Calculated properties

r²SCAN gives W diffusing by the vacancy mechanism in AlRu (Pm-3m, cubic) (W substituting for Ru together with an Ru vacancy as the initial state, whose lowest-energy solute-vacancy complex places W on an Al site) a net Bader charge of the W atom in the transition state of 0.41 e, a magnetic moment of W at the transition state of 0 μ_B, a V_rel (saddle point) of 10.2 Å^3, a shortest W-Ru interatomic distance at the saddle point of 2.37 Å and a shortest W-Al interatomic distance at the saddle point of 2.78 Å.
r2SCAN on r2SCAN+rVV10 geometries gives 2H-MoSe2:Br (P63/mmc, [Br] = 3.2×10²⁰ cm⁻³, 1% of Se sites) (periodically doped bulk layered solid, neutral dopants, cell held at the pristine r2SCAN+rVV10 size and shape, no spin-orbit interaction) (remark: not checked against measurements) a doping-induced shift of the lowest majority-spin CBM sublevel of -0.072 eV, a majority-spin spectral weight of the lowest CBM sublevel of 63 %, a majority-spin energy shift due to doping of the second-lowest-lying level of the split conduction band bottom of 0.017 eV and a spectral weight of the second-lowest level into which the conduction band edge splits, majority spin of 31 %.
HSE06 on r2SCAN geometries predicts that an O atom (bonded to 1 In and 2 Ga; 2.70 Å from the defect) at an O vacancy (charge 0; the missing O was bonded to 3 Ga; nearest metals Ga at 1.6 Å, Ga at 2.5 Å, Zn at 2.6 Å, Ga at 2.6 Å and Ga at 3.3 Å) in non-crystalline In–Ga–Zn oxide with [In]:[Ga]:[Zn] = 1:3:2 (remark: such values missed their lab check; a learned potential made the glass; the sign means little, as η is near 1) has a NQCC C_Q for ¹⁷O of -3.48 MHz.
PBEsol ΔSCF on HSE06 geometries predicts that a Si atom (bonded to 4 O at 1.62 to 1.63 Å; 1.8 Å from the defect's centre; 4.2 Å into the amorphous Si4O5N2 from the interface) at an N vacancy (charge 0; spin moment 1 μB; 3.0 Å into the amorphous Si4O5N2 from the interface) in a stack of Si4O5N2 on Si(001) (remark: atoms' shifts narrowly missed their lab check; one small model of the interface; atoms move off their sites; the frozen core made Si's shifts 12% too large in test molecules; includes this model's interface dipole) has an initial-state component of the Si 2p binding-energy shift, referenced to the average peak position inside the pristine silicon of 1.22 eV and a core-hole relaxation contribution to the Si 2p photoelectron binding-energy shift, with zero at the mean line inside the defect-free silicon of 2.07 eV.